SmRu2Ge2 (No. 139), (100)-oriented surface, film thickness 4.2 Å / PBEsol (remark: doubtful) / mean distance to the nearest neighbour 2.557 Å / distance between the film's outermost nuclei 2.817 Å / shortest distance between two atoms 2.490 Å